Calculated properties

According to PET-OMat-S (machine-learned potential), RhPdAs in #129 (+1.6% strain along [100], no Poisson relaxation) has an energy relative to the unstrained cell of 2.444 meV/atom and a uniaxial stress, positive in tension of 2.973 GPa.